Calculated properties

At the HSE06 + spin-orbit coupling level, the GaAs1−xPx (x = 0.5625)–InxAl1−xP (x = 0.375) heterointerface on GaP(001) shows a conduction-band edge of In0.375Al0.625P above that of GaAs0.4375P0.5625 of -0.444 eV, a valence-band edge of GaAs0.4375P0.5625 above that of In0.375Al0.625P of 0.538 eV, a calculated energy gap of GaAs0.4375P0.5625 of 1.851 eV and a calculated energy gap of In0.375Al0.625P of 1.945 eV. At the HSE06 + spin-orbit coupling level, the In0.5625Al0.3125Ga0.125P–InxAl1−xAs (x = 0.125) heterointerface on GaAs(001) shows a conduction-band edge of In0.125Al0.875As above that of In0.5625Al0.3125Ga0.125P of -0.144 eV, a valence-band edge of In0.5625Al0.3125Ga0.125P above that of In0.125Al0.875As of -0.202 eV, a calculated energy gap of In0.5625Al0.3125Ga0.125P of 2.215 eV and a calculated energy gap of In0.125Al0.875As of 1.869 eV.